Computed values

A (001) slab of HfTe2 in Fd-3m (5.6 Å film) was studied in r2SCAN, where its EA equals 4.50 eV.